DFT results

When the reaction HCO* → CH* + O* on Ir(111) precovered with 5.8 CH per nm² (1.03 nm² cell) is calculated with harmonic transition-state theory on RPBE//rev-vdW-DF2 (remark: the barrier may be too high, as the path starts above the reactants' lowest state), the log10 of the forward rate constant in s⁻¹ (200 °C) is -7.2, the log10 of the forward rate constant in s⁻¹ (300 °C) is -3.7, the log10 of the forward rate constant in s⁻¹ (400 °C) is -1.2 and the log10 of the backward rate constant in s⁻¹ (300 °C, per site at unit coverages) is -0.8.
We ran harmonic transition-state theory on RPBE//rev-vdW-DF2 on SiHN(CH3)2(ads) → SiN(CH3)2(ads) + H(ads) on Si-terminated tetragonal WSi2(112) (remark: the surface itself rearranges; the barrier may be too low, as DFT didn't follow the whole path) and found that its log10 of the forward rate constant in s⁻¹ (200 °C) is 7.2, its log10 of the forward rate constant in s⁻¹ (300 °C) is 8.4 and its log10 of the forward rate constant in s⁻¹ (400 °C) is 9.2.
We ran harmonic transition-state theory on rev-vdW-DF2 on the surface reaction Al(CH3)3I_ads → Al(CH3)3_ads + I_ads on single-crystal Cu(111) (remark: this method missed its lab check on barriers; an adsorbate has partly split; only an estimate, as no saddle converged) and found that its log10 of the forward rate constant in s⁻¹ (200 °C) is 11.7, its log10 of the forward rate constant in s⁻¹ (300 °C) is 11.9 and its log10 of the forward rate constant in s⁻¹ (400 °C) is 12.0.
We ran harmonic transition-state theory on rev-vdW-DF2 on Ta(CH3)2(NH3)Cl2* decomposition to Ta(CH3)2Cl2* and NH3* over the N-terminated (10-11) facet of epsilon-TaN (remark: this method missed its lab check on barriers; a stray imaginary mode, so a lower structure may lie near) and found that its log10 of the forward rate constant in s⁻¹ (200 °C) is 5.0, its log10 of the forward rate constant in s⁻¹ (300 °C) is 6.5, its log10 of the forward rate constant in s⁻¹ (400 °C) is 7.6 and its log10 of the backward rate constant in s⁻¹ (300 °C, per site at unit coverages) is -0.6.
We ran harmonic transition-state theory on optB88-vdW//rev-vdW-DF2 on CH2CHCH2(ads) → CH2CCH2(ads) + H(ads) on Si-terminated NiSi2(111) (remark: the same calculation in rev-vdW-DF2 missed its lab check on barriers) and found that its log10 of the forward rate constant in s⁻¹ (200 °C) is 0.1, its log10 of the forward rate constant in s⁻¹ (300 °C) is 2.5, its log10 of the forward rate constant in s⁻¹ (400 °C) is 4.2 and its log10 of the backward rate constant in s⁻¹ (300 °C, per site at unit coverages) is 3.2.
When the elementary step MoO2I2* + Si* → MoO2I* + SiI* on Mo(321) is calculated with harmonic transition-state theory on RPBE//rev-vdW-DF2 (remark: no saddle, and the path may rise further), the log10 of the forward rate constant in s⁻¹ (200 °C, per site at unit coverages) is -4.9, the log10 of the forward rate constant in s⁻¹ (300 °C, per site at unit coverages) is -1.7 and the log10 of the forward rate constant in s⁻¹ (400 °C, per site at unit coverages) is 0.6.
When TiI4* + AlH3* -> AlH3I* + TiI3* on γ-TiAl(110) with Al termination is calculated with harmonic transition-state theory on optB88-vdW//rev-vdW-DF2 (remark: the same calculation in rev-vdW-DF2 missed its lab check on barriers; an adsorbed state has a lower form, perhaps behind a barrier; only an estimate, as no saddle converged; further bonds break past the saddle), the log10 of the forward rate constant in s⁻¹ (200 °C, per site at unit coverages) is 11.3, the log10 of the forward rate constant in s⁻¹ (300 °C, per site at unit coverages) is 11.3 and the log10 of the forward rate constant in s⁻¹ (400 °C, per site at unit coverages) is 11.3.
We ran harmonic transition-state theory on rev-vdW-DF2 on the bond-breaking step that turns adsorbed CH3NH into adsorbed CH3N plus hydrogen adatom on Hf/N-terminated HfN(100) (remark: this method missed its lab check on barriers; the program warned about an electronic state) and found that its log10 of the forward rate constant in s⁻¹ (200 °C) is -1.3, its log10 of the forward rate constant in s⁻¹ (300 °C) is 1.4, its log10 of the forward rate constant in s⁻¹ (400 °C) is 3.3 and its log10 of the backward rate constant in s⁻¹ (300 °C, per site at unit coverages) is 2.7.
When the reaction Ru(CH2CHCH2)(CH2CCH2)(cod)* → Ru(CH2CHCH2)(cod)* + CH2CCH2* on Ru(0001) (cod: 1,5-cyclooctadiene) is calculated with harmonic transition-state theory on RPBE//rev-vdW-DF2 (remark: a bond is so stretched that an adsorbate may be little more than its pieces; the barrier may be far too high, as the path may not begin at the reactant's lowest pose), the log10 of the forward rate constant in s⁻¹ (200 °C) is 9.0, the log10 of the forward rate constant in s⁻¹ (300 °C) is 9.7 and the log10 of the forward rate constant in s⁻¹ (400 °C) is 10.2.
We ran harmonic transition-state theory on r2SCAN+rVV10//rev-vdW-DF2 on the surface reaction CH3CH(CH3)OH_ads → CH3C(CH3)OH_ads + H_ads on single-crystal Ni(111) (remark: the same calculation in rev-vdW-DF2 missed its lab check on barriers) and found that its log10 of the forward rate constant in s⁻¹ (200 °C) is 3.4, its log10 of the forward rate constant in s⁻¹ (300 °C) is 5.1, its log10 of the forward rate constant in s⁻¹ (400 °C) is 6.3, its log10 of the backward rate constant in s⁻¹ (300 °C, per site at unit coverages) is 6.2 and its log10 of the reaction probability per collision from the gas (300 °C) is -4.0.
We ran harmonic transition-state theory on optB88-vdW//rev-vdW-DF2 on cleavage of CCN* into CN* and adsorbed carbon on θ-CuAl2(001) terminated by Al (remark: the same calculation in rev-vdW-DF2 missed its lab check on barriers; the surface itself rearranges) and found that its log10 of the forward rate constant in s⁻¹ (200 °C) is -7.0, its log10 of the forward rate constant in s⁻¹ (300 °C) is -3.5 and its log10 of the forward rate constant in s⁻¹ (400 °C) is -1.0.
When the bond-breaking step that turns adsorbed TiHNF into adsorbed TiHN plus fluorine adatom on N/Ti-terminated TiN(100) is calculated with harmonic transition-state theory on rev-vdW-DF2 (remark: this method missed its lab check on barriers), the log10 of the forward rate constant in s⁻¹ (200 °C) is -7.3, the log10 of the forward rate constant in s⁻¹ (300 °C) is -3.8, the log10 of the forward rate constant in s⁻¹ (400 °C) is -1.3 and the log10 of the backward rate constant in s⁻¹ (300 °C, per site at unit coverages) is 6.3.
When the reaction of surface-bound NH3 with one oxygen adatom that leaves NH2 and OH adsorbed on the Mo/N-terminated (001) face of beta-phase Mo2N is calculated with harmonic transition-state theory on r2SCAN+rVV10//rev-vdW-DF2 (remark: the same calculation in rev-vdW-DF2 missed its lab check on barriers; the program warned about an electronic state; a lower minimum lies just before the saddle), the log10 of the forward rate constant in s⁻¹ (200 °C, per site at unit coverages) is 11.4, the log10 of the forward rate constant in s⁻¹ (300 °C, per site at unit coverages) is 11.4 and the log10 of the forward rate constant in s⁻¹ (400 °C, per site at unit coverages) is 11.4.
When the reaction H2* + Cl* → HCl* + H* on Si-terminated CoSi2(111) is calculated with harmonic transition-state theory on RPBE//rev-vdW-DF2, the log10 of the forward rate constant in s⁻¹ (200 °C, per site at unit coverages) is -1.9, the log10 of the forward rate constant in s⁻¹ (300 °C, per site at unit coverages) is 0.1, the log10 of the forward rate constant in s⁻¹ (400 °C, per site at unit coverages) is 1.4 and the log10 of the backward rate constant in s⁻¹ (300 °C, per site at unit coverages) is 4.5.
When I loss from cyclic CH(SiI2)CHCHCHCH* to cyclic CH(SiI)CHCHCHCH* and adsorbed I on Si-terminated NbSi2(10-12) is calculated with harmonic transition-state theory on rev-vdW-DF2 (remark: this method missed its lab check on barriers; a bond is so stretched that an adsorbate may be little more than its pieces), the log10 of the forward rate constant in s⁻¹ (200 °C) is 10.1, the log10 of the forward rate constant in s⁻¹ (300 °C) is 10.4 and the log10 of the forward rate constant in s⁻¹ (400 °C) is 10.7.
When the reaction Rh(CH2CHCH2)3* → Rh(CH2CHCH2)2* + CH2CHCH2* on Rh(111) precovered with 5.1 O per nm² (1.57 nm² cell) is calculated with harmonic transition-state theory on rev-vdW-DF2 (remark: this method missed its lab check on clean surfaces' barriers; only an estimate, as no saddle converged; may be too fast, as any rise to the separated fragments isn't counted), the log10 of the forward rate constant in s⁻¹ (200 °C) is 7.6, the log10 of the forward rate constant in s⁻¹ (300 °C) is 8.5 and the log10 of the forward rate constant in s⁻¹ (400 °C) is 9.1.